DFT results

## IrCa4O6 in R-3c, No. 167, Ge-for-O substitution, 1 out of 24
r²SCAN0 results
calculated occupied-unoccupied gap: 1.943 eV
total spin magnetic moment of the cell: 2 μ_B
max. atomic spin moment ms: 0.574 μ_B

## tetragonal zirconia, Ir-for-Zr substitution, 1 out of 16
DFT-r2SCAN results
calculated occupied-unoccupied gap: 0.929 eV

## Zn5Cd3S5Se3 in Pm, No. 6, P-for-Se substitution (next to 3 Cd and 1 Zn), 1 out of 6
DFT-HSE06 results
calculated occupied-unoccupied gap: 0.000 eV

## SnMg2GeN4 in Pc, No. 7, Cu-for-Mg substitution (site 1 of 2), 12.5% Cu doping
HSEsol results
calculated occupied-unoccupied gap: 1.858 eV
total spin magnetic moment of the cell: 1 μ_B
max. atomic spin moment ms: 0.656 μ_B

## ReSTe in I-4m2, No. 119, Ni-for-Re substitution, 1 out of 8
DFT-HSE06 results
calculated occupied-unoccupied gap: 0.000 eV

## beta-molybdenum disilicide in P6222, No. 180, Na-for-Si substitution, 1 out of 18
DFT-HSE06 results
calculated occupied-unoccupied gap: 0.000 eV

## potassium hexafluoroiridate(IV) in P-3m1, No. 164, neutral interstitial F, supercell size: 27 atoms
r²SCAN0 results
calculated occupied-unoccupied gap: 3.434 eV
total spin magnetic moment of the cell: 2 μ_B
max. atomic spin moment ms: 0.638 μ_B

## Ga8P3As2Sb3 in P3m1, No. 156
DFT-HSE06 results
calculated occupied-unoccupied gap: 0.050 eV